Task: estimate the r2SCAN+D3(BJ)-ATM result for SnCdK2S4 (space group I-4, No. 82).
Answer: formation energy -1.08 eV atom⁻¹

Task: estimate the DFT (r2SCAN) result for SrCO3 (space group Ama2, No. 40).
Answer: formation energy -2.42 eV atom⁻¹
As measured, SrCO3 (Pnma) has a formation enthalpy of -1218.4 kJ/mol, or -2.5255 eV/atom (298 K).

Q: What does vdW-DF-C09 give for ReSTe (space group F-43m, No. 216) (remark: doubtful: it includes the strain energy of another functional's geometry)?
A: The formation energy is -0.51 eV atom⁻¹.

Q: What does r2SCAN-L give for Nb2Si (space group I4/mcm)?
A: The formation energy is -0.56 eV atom⁻¹.

Q: What does DFT (r2SCAN) give for W2CuPd3 (space group Pmm2)?
A: The formation energy is 0.07 eV atom⁻¹.

Task: estimate the r2SCAN+D3(BJ) result for CaSbS2Br (space group C2/m).
Answer: formation energy -1.44 eV atom⁻¹

Task: estimate the MS0 result for SnSr3Li4GeN6 (space group Cm, No. 8).
Answer: formation energy -0.59 eV atom⁻¹

Q: What does r2SCAN+SOC give for In7PSb6 (space group I-4m2, No. 119)?
A: The formation energy is -0.24 eV atom⁻¹.

Task: estimate the TM result for Cs2Ba2AsSb (space group P4mm).
Answer: formation energy -0.78 eV atom⁻¹

Task: estimate the PBEsol+D3(BJ) result for Sn2NaAgBr6 (space group R3, No. 146) (remark: doubtful: it includes the strain energy of another functional's geometry).
Answer: formation energy -0.99 eV atom⁻¹

Task: estimate the DFT (r2SCAN) result for Cu3K3P2 (space group R-3m, No. 166).
Answer: formation energy -0.42 eV atom⁻¹

Q: What does DFT (r2SCAN) give for SrKCO3F (space group P-6m2, No. 187)?
A: The formation energy is -2.62 eV atom⁻¹.